At the r²SCAN level, the (310) facet of usovite (Al2Ba2CaF14Mg) (top layer half a plane of F, then 3 F, half a plane of F and 2 F, from the bulk band edges) shows an electron affinity of 0.90 eV.
At the r²SCAN level, the (011) surface of NaCa2IO6 [P21/c] (ending in half a plane of Na over O, from the bulk band edges) shows an electron affinity of 1.56 eV.